{"formula": "BiZnSr2As", "sg": "Cmc21", "xc": "HSE06", "computed Eg [eV]": 0.61}
{"formula": "GaZnCu", "sg": "P-62m", "xc": "r2SCAN-L", "computed Eg [eV]": 0.00}
{"formula": "HgCd3S3Te", "sg": "R3m", "xc": "HSE06", "computed Eg [eV]": 0.22}
{"formula": "GeInF5", "sg": "C2/c", "case": "lattice parameters set to GeBiF5 values", "xc": "sX-LDA", "computed Eg [eV]": 4.06}
{"formula": "MoHf3", "sg": "Immm", "xc": "rMS-RPBEl", "computed Eg [eV]": 0.00}
{"formula": "AlCsH2", "sg": "Cmcm", "xc": "GW (G₀W₀@HSE06)", "computed Eg [eV]": 2.17}
{"formula": "Ge2Si", "sg": "P3m1", "case": "-0.75% (0001) biaxial strain", "xc": "r²SCAN", "computed Eg [eV]": 0.67}
{"formula": "Pd3Zn2Sr", "sg": "P6/mmm", "xc": "HSE06", "computed Eg [eV]": 0.00}
{"formula": "TiTe4", "sg": "P4/mcc", "xc": "HSEsol", "computed Eg [eV]": 0.00}
{"formula": "AlInAg2Pt2Ti2", "sg": "P-4m2", "xc": "LDA", "computed Eg [eV]": 0.00}
{"formula": "Rh4RuFeTi6", "sg": "I4/mmm", "xc": "OFR2", "computed Eg [eV]": 0.00}
{"formula": "Tl2RbKO2", "sg": "Cm", "case": "-1.6% (010) biaxial strain", "xc": "EV93", "computed Eg [eV]": 1.54}
{"formula": "Al3BNP3", "sg": "Cm", "xc": "GW (G₀W₀@HSE06)", "computed Eg [eV]": 1.45}
{"formula": "Ca2Pd2Li", "sg": "Immm", "xc": "HISS", "computed Eg [eV]": 0.00}
{"formula": "tin monoarsenide", "sg": "P63/mmc", "case": "lattice parameters set to AlAs values", "xc": "r²SCAN", "computed Eg [eV]": 0.00}
{"formula": "AcK2SbSe4", "sg": "P2/m", "xc": "PBEsol", "computed Eg [eV]": 1.25}
{"formula": "MgAgAsS4", "sg": "I-4", "xc": "r²SCAN", "computed Eg [eV]": 1.92}
{"formula": "OsLiF6", "sg": "P312", "xc": "HSE06", "computed Eg [eV]": 3.51}
{"formula": "Cu3Ni2Ag", "sg": "P6/mmm", "xc": "HSE06", "computed Eg [eV]": 0.00}
{"formula": "ZnSnSeTe", "sg": "Pmn21", "xc": "HSE06", "computed Eg [eV]": 1.35}
{"formula": "LiBeZrAu", "sg": "F-43m", "xc": "HSE06", "computed Eg [eV]": 1.22}
{"formula": "LaBaTeS", "sg": "C2/m", "xc": "HSEsol", "computed Eg [eV]": 0.00}
{"formula": "Rh3Ca2As", "sg": "R-3m", "xc": "r²SCAN", "computed Eg [eV]": 0.00}
{"formula": "HfW2Si2C5", "sg": "P3m1", "xc": "HSE12", "computed Eg [eV]": 0.00}
{"formula": "Al5AgNbTi", "sg": "P4/mmm", "xc": "HISS", "computed Eg [eV]": 0.00}
{"formula": "LuLiC2O6", "sg": "R-3", "case": "uniaxial ε_[0001] = +2.4%, ε⊥ = 0", "xc": "CAM-B3LYP", "computed Eg [eV]": 9.91}
{"formula": "YCu2Ga3", "sg": "P6/mmm", "xc": "MS0", "computed Eg [eV]": 0.00}
{"formula": "Cd3S2Se", "sg": "Cmc21", "xc": "HSE06", "computed Eg [eV]": 1.95}
{"formula": "In2AuBaSi", "sg": "I4mm", "xc": "PBEsol", "computed Eg [eV]": 0.00}
{"formula": "ordered Pd2Ge0.5Si0.5", "sg": "P4mm", "xc": "LDA", "computed Eg [eV]": 0.00}
{"formula": "CoB2O4", "sg": "C2/c", "xc": "HISS", "remark": "not the ground state", "computed Eg [eV]": 5.53}
{"formula": "PNO", "sg": "I212121", "case": "-3% biaxial strain in the (010) plane", "xc": "HSEsol", "computed Eg [eV]": 6.40}